Simulation summary

- AuCuSnBi (P3m1): DFT-PBE formation energy 0.0 eV/atom
- Fe2CoPd (Pmmm): MACE-MPA-0 (machine-learned potential) lowest optical phonon at the zone centre (negative if imaginary) 65.01 cm⁻¹
- defect chalcopyrite CdAl2S4 (I-4), at 4 GPa: DFT-PBEsol electron effective mass 0.36 m_e
- ScAl4BN6 (P3m1, No. 156), 4.5 GPa: DFT-PBEsol lattice constant a 3.069 Å, lattice constant c 14.89 Å, density 3.387 g/cm³, mean distance to the nearest neighbour 1.812 Å, shortest distance from B to its first shell of neighbours 1.473 Å, longest distance from B to its first shell of neighbours 1.473 Å
- GeSi5 (Imm2, No. 44), +1% uniaxial strain parallel to [001]: DFT-PBEsol longest distance from Ge to its first shell of neighbours 2.412 Å, mean transverse strain -0.278 %
- TaRu3 (Pm-3m, No. 221): SevenNet-0 (machine-learned potential) formation energy -0.2 eV/atom
- Ti3PtSi4 (Pm): DFT-PBEsol lattice constant a 4.924 Å, lattice constant b 3.716 Å, lattice constant c 6.333 Å, density 6.466 g/cm³, mean distance to the nearest neighbour 2.463 Å, β of the conventional cell 91.64 °
- Ga2S2Se (P-3m1, No. 164), 1.5 GPa: DFT-r2SCAN density of states within about 0.2 eV of the Fermi level 0.322 states/eV per atom
- TiSi (Cmmm, No. 65): DFT-r2SCAN volume 14 Å³/atom
- Mg2Cd3Hg3Te8 (P222, No. 16): vdW-DF-cx electron effective mass 0.05 m_e
- TiRu2Al (P4/mmm, No. 123): SevenNet-0 (machine-learned potential) volume 14 Å³/atom
- CoNi2GeSi2 (Pm): SCAN (remark: doubtful: it includes the strain energy of another functional's geometry) formation energy -0.4 eV/atom